Computed values

According to PET-OMat-S (machine-learned potential), the (0 1 0) surface plane of Ru5Rh (Cm) (4.0 Å film) has a surface energy of 2.99 J/m².
At the GGA-PBEsol level, the neutral lithium interstitial in GaAlS3 (Pnma) (40-atom cell, from the pure elements) shows an E_f of -0.47 eV.